r2SCAN run on Sr2CoSbO6 (P-1) (remark: the magnetic order is undecided) finished: saturation magnetization = 0.00 T
r²SCAN+U run on Ba2YFeO6 (Fm-3m) finished: saturation magnetization = 0.00 T
r2SCAN run on FeN (F-43m) finished: saturation magnetization = 0.00 T, min(E_non-FM) − EFM = -261 meV per magnetic atom